[HSE06] NiWxMo1−xO4 (x = 0.375) (P2/c), chemically disordered alloy: calculated band gap = 3.43 eV
[HSE06] (GdxLa1−x)2CuO4 (x = 0.75) (I4/mmm), chemically disordered alloy: calculated band gap = 2.50 eV
[r2SCAN+U] alpha-SrCr2O4: calculated band gap = 3.20 eV
[r2SCAN] Y4Zr3O12 (P1): calculated band gap = 4.84 eV
[HSE06] SrWxMo1−xO4 (x = 0.9) (I41/a), chemically disordered alloy: calculated band gap = 5.56 eV
[HSE06] ScxY1−xAlO3 (x = 0.25) (Pnma), chemically disordered alloy: calculated band gap = 6.57 eV
[HSE06] (BixSb1−x)2S3 (x = 0.375) (Pnma), chemically disordered alloy: calculated band gap = 1.96 eV
[r2SCAN+rVV10] Sr2PdAl (R3m): calculated band gap = 0.00 eV